Simulation summary

Q: What does r²SCAN give for ordered Cd0.25Zn0.75Te in P-4m2 (-0.8% biaxial strain in the (001) plane)?
A: The perpendicular strain ε⊥ along the (001) normal is 0.906 %.

Task: estimate the r²SCAN result for Mg3BN3 in P4/mmm (-1% biaxial strain in the (001) plane).
Answer: perpendicular strain ε⊥ along the (001) normal 0.381 %